DFT results

1. bond cleavage in MoNF₅* yielding MoNF₄* and F* on the Mo/N-terminated (001) facet of β-phase Mo₂N: RPBE//rev-vdW-DF2 (remark: this method puts whole depositions too far uphill) reaction energy E_rxn, non-interacting separate adsorbates -1.82 eV
2. IrF₃* dissociation to IrF₂* + F* on the IrAl(110) surface exposing both Al and Ir: optB88-vdW//rev-vdW-DF2 (remark: this method puts whole depositions too far uphill) reaction energy E_rxn, non-interacting separate adsorbates -0.20 eV
3. Ta(NH)Br₄* + H* → Ta(NH)Br₃* + HBr* on the N-terminated ε-TaN(10-11) surface: RPBE//rev-vdW-DF2 (remark: this method puts whole depositions too far uphill) reaction energy E_rxn, non-interacting separate adsorbates 1.65 eV
4. elementary step CH₄* → CH₃* + H* on the Ru/Si-terminated (110) surface of RuSi in the CsCl structure type: optB88-vdW//rev-vdW-DF2 (remark: not checked against measurements) reaction energy E_rxn, non-interacting separate adsorbates 0.59 eV
5. decomposition SiClCH₃* → SiCH₃* + Cl* over Si-terminated IrSi(011), indexed with b < a < c: RPBE//rev-vdW-DF2 (remark: not checked against measurements) reaction energy E_rxn, non-interacting separate adsorbates -0.20 eV
6. vitreous Al₂SiO₅, reaction Si-O + NH3 → Si-NH2 + H-O of one molecule with one Si-O bond, at one 1.66 Å bond picked as typical, with the attacked Si bonded to 4 O, and the leaving O to 1 Si and 2 Al at angles of 106° and 116° to the bond: r2SCAN+rVV10 (remark: this method missed its lab check on reaction energies; a learned potential made the glass; other bonds change too; the search is unsure in glasses with a metal; the attacked bond doesn't fully break) net reaction energy E_rxn (reference: molecule in vacuum and empty glass matrix, negative values favorable) 1.24 eV
7. amorphous Ta₂O₅ with 4.7 OH/nm², reaction O-H* + Mo(PhEt)2 → O-Mo(PhEt)(PhEt·H)* (Mo(PhEt)2 = bis(ethylbenzene)molybdenum), 1.27 nm² cell: HSE06-D3(BJ)//r2SCAN+rVV10 (remark: not checked against measurements; one patch of a glass that a learned potential made; the path runs on past a lower product; the slab has a lower form) ΔE, separated reactants → adsorbed products -0.93 eV
8. the reaction SiH(CH3)2* → Si(CH3)2* + H* on W(110): rev-vdW-DF2 (remark: not checked against measurements) reaction energy E_rxn, non-interacting separate adsorbates -0.17 eV